formula	space group	case	expt.	functional	remark	result
YFeB	P4/nmm	(001) in-plane biaxial strain of +3%	-	MS1	-	total magnetic moment per atom 0.35 μB/atom
CuGa4MnSe8	R3m	biaxially strained by +4.5% in the (0001) plane, cell otherwise fixed	-	PBEsol	-	density of electronic states g(E) within roughly 0.4 eV on either side of the Fermi level 0.268 states/eV per atom; spin polarization around the Fermi energy 13.77 %; highest spin moment of any atom 3.615 Bohr magnetons; strain-induced change in total energy 39.10 meV per atom; mean in-plane stress σ∥ (positive = tensile) 6.038 GPa
Pd2Si	P-62m	+2% biaxial strain in the (10-10) plane	-	mBEEF	-	density of electronic states g(E) within roughly 0.2 eV on either side of the Fermi level 0.209 states/eV per atom
Mo3CoNi2Si3	P3m1	keeping the Nb3CoNi2Si3 lattice	-	r²SCAN	doubtful	density of electronic states g(E) within roughly 0.2 eV on either side of the Fermi level 0.626 states/eV per atom
Pb3SSe2	C2/m	chemically ordered, C2/m	-	r²SCAN	doubtful	directionally averaged hole effective mass (harmonic mean) 0.141 mₑ
NbPt	Pm-3m	-	-	MACE-MPA-0 (machine-learned potential)	-	formation enthalpy -0.32 eV atom⁻¹
Ti8Ir3Cu5	P4mm	on the lattice of Ti8Co3Cu5	-	PBEsol	-	density of electronic states g(E) within roughly 0.4 eV on either side of the Fermi level 0.802 states/eV per atom
LiZnCdGaSe4	I-4	+2.25% biaxial strain in the (110) plane, other dimensions held	-	PBEsol	-	electron effective mass 0.13 mₑ
In4NP2As	I-42m	-	-	PET-OMat-S (machine-learned potential)	doubtful: a label or description may not fit the structure that was computed	ΔE relative to the Pmm2 ordered structure (29% unlike pairs) -21.83 meV per atom
HgP2	P63/mmc	-	-	rev-vdW-DF2	-	formation enthalpy 0.02 eV atom⁻¹
LiTlTiF6	P312	-	-	DD-r2SCANH	-	theoretical minimum direct band gap 7.397 eV
C11b niobium disilicide	I4/mmm	applied [100]–[001] shear of +6.75%	unstrained NbSi2 (phase not stated): band gap = 0 eV (metallic, no gap)	HSE03	-	theoretical band gap 0.00 eV
gallium(II) sulfide	R-3m	under uniaxial strain of +2.4% in the [11-20] direction, other dimensions fixed	-	r2SCAN+D3(BJ)	doubtful	electron effective mass 0.22 mₑ
MnB2SiO6	R-3	-	-	r²SCAN	-	total magnetic moment per atom 0.50 μB/atom
BaLuCuTe3	Cmcm	-	-	r²SCAN	-	median photon energy of the optical transitions 4.410 eV
Sc5HfLi4	P4/mmm	-	-	r²SCAN	-	K0 38 GPa
rubidium hexafluorobromate(V)	R-3m	keeping the CsBrF6 lattice	-	r²SCAN	-	elastic stiffness constant C33 19.76 GPa; elastic stiffness constant C44 0.97 GPa; Poisson's ratio from the Hill-averaged bulk and shear moduli 0.366; longitudinal wave velocity of the polycrystalline aggregate 1.841 km s⁻¹; speed of sound (shear waves, polycrystal) 0.847 km s⁻¹; Debye temperature ΘD from the average sound velocity 107.6 K
Cu2GaAlO4	P-3m1	+1.6% biaxial strain in the (0001) plane, other dimensions held	-	PBEsol	-	strain-induced change in total energy 3.790 meV per atom
CaMgAg4Si2S8	Amm2	-	-	r2SCANh	-	theoretical minimum direct band gap 2.644 eV
SrPdF6	R-3m	-	-	N12	-	cell volume per atom 13.0 Å^3/atom
ordered MnIr2In0.5Al0.5	P4/mmm	-	-	rVV10	without LO-TO splitting	highest-frequency Γ mode without LO–TO splitting 316 1/cm
PdSn3Bi3	I4mm	-	-	PET-MAD-S 1.6 (machine-learned potential)	without LO-TO splitting	highest-frequency Γ mode without LO–TO splitting 120 1/cm
Al3Ga4N4As3	Imm2	-	-	r²SCAN	-	cell volume per atom 15.4 Å^3/atom
TiVRh	P2/c	-	-	PET-MAD-S 1.6 (machine-learned potential)	-	cell volume per atom 14.4 Å^3/atom